DFT results

Formula, Case, Functional, Average Born effective charge of Cd [e], Average Born effective charge of Zr [e], Average Born effective charge of O [e]
"P21/c ZrO2 with 9.38% of the cations replaced by Cd, charge-balanced by O vacancies at 4.69% site concentration", "zero pressure, one Zr29Cd3O61 SQS", r2SCAN+rVV10, 2.50, 5.23, -2.61